Computed values

LC-ωPBE-D3(BJ)/SMD//B3LYP-D4 with no outer waters gives the aqueous equilibrium [CeF5(H2O)2]⁻ + F⁻ ⇌ [CeF6]²⁻ + 2 H2O (remark: the same calculation in ωB97M-V/SMD missed its lab check; the method's mean absolute error on like measurements is 8.8 log units) a common logarithm of the equilibrium binding constant at 25 °C of 16.2. PBE0-D3(BJ)/SMD//B3LYP-D4 with 12 explicit outer waters gives the aqueous equilibrium [TeF5(H2O)]⁻ + F⁻ ⇌ [TeF6]²⁻ + H2O (remark: the same calculation in ωB97M-V/SMD missed its lab check; the method's mean absolute error on like measurements is 2.2 log units) a common logarithm of the equilibrium binding constant at 25 °C of -3.6. ωB97M-V/C-PCM//B3LYP-D4 with no outer waters gives the aqueous equilibrium [FeF2(H2O)4]⁺ + F⁻ ⇌ [FeF3(H2O)3] + H2O (remark: the same calculation in ωB97M-V/SMD missed its lab check) a common logarithm of the equilibrium binding constant at 25 °C of 20.2. PBE0-D3(BJ)/SMD//B3LYP-D4 with 12 explicit outer waters gives the aqueous equilibrium [Ga(H2O)6]³⁺ + Br⁻ ⇌ [GaBr(H2O)5]²⁺ + H2O (remark: the same calculation in ωB97M-V/SMD missed its lab check; the method's mean absolute error on like measurements is 2.2 log units) a common logarithm of the equilibrium binding constant at 25 °C of -2.7. ωB97M-V/C-PCM//B3LYP-D4 with no outer waters gives the binding equilibrium C₆H₅O₇³⁻ + [Pb(H₂O)₆]²⁺ ⇄ [Pb(C₆H₅O₇)(H₂O)₂]⁻ + 4 H₂O (aqueous) (ligand, in any protonation state: citrate) (remark: the same calculation in ωB97M-V/SMD missed its lab check) a common logarithm of the equilibrium binding constant at 25 °C of 31.6. ωB97M-V/SMD//B3LYP-D4 with 12 explicit outer waters plus a DLPNO-CCSD(T) correction found without them predicts that the solution-phase equilibrium H₂PO₄⁻ + [Zn(H₂O)₆]²⁺ ⇌ [Zn(H₂PO₄)(H₂O)₅]⁺ + H₂O (solvent: water) (ligand, in any protonation state: phosphate) (remark: the same calculation in ωB97M-V/SMD missed its lab check; the method's mean absolute error on like measurements is 2.3 log units) has a common logarithm of the equilibrium binding constant at 25 °C of 0.9. PBE0-D3(BJ)/SMD//B3LYP-D4 with 12 explicit outer waters gives the aqueous equilibrium [In(C2H7NO)(H2O)4]³⁺ + C2H7NO ⇌ [In(C2H7NO)2(H2O)2]³⁺ + 2 H2O (ligand, in any protonation state: ethanolamine) (remark: the same calculation in ωB97M-V/SMD missed its lab check; the method's mean absolute error on like measurements is 2.2 log units; a structure keeps a stray imaginary mode) a common logarithm of the equilibrium binding constant at 25 °C of 3.9. ωB97M-V/C-PCM//B3LYP-D4 with no outer waters predicts that the aqueous equilibrium [Mn(H2O)6]²⁺ + H2PO4⁻ ⇌ [Mn(H2PO4)(H2O)5]⁺ + H2O (ligand, in any protonation state: phosphate) (remark: the same calculation in ωB97M-V/SMD missed its lab check) has a common logarithm of the equilibrium binding constant at 25 °C of 9.5.